Computed values

| compound | space group | functional | result |
|---|---|---|---|
| NaInCl4 | I-4 | DFT (LDA) | lowest optical phonon at the zone centre (negative if imaginary) -29.79 cm⁻¹ |
| La4N2O3 | C2/m | PET-OMat-S+D3(BJ) (machine-learned potential) | lowest optical phonon at the zone centre (negative if imaginary) 65.62 cm⁻¹; mean lattice thermal conductivity at 300 K 2.665 W/(m K); mean lattice thermal conductivity at 300 K with a single isotope of each element 2.666 W/(m K) |